Simulation summary

1. GeBiGaSe4 [I-4m2]: r2SCAN meta-GGA electronic density of states at the Fermi level N(E_F) 0.219 states/eV per atom
2. Ni2CdZnO4 [Cm]: DFT (PBE) (remark: not the ground state) electronic density of states at the Fermi level N(E_F) 0.195 states/eV per atom, degree of spin polarisation around E_F -89.63 %, largest atomic spin magnetic moment 1.512 Bohr magnetons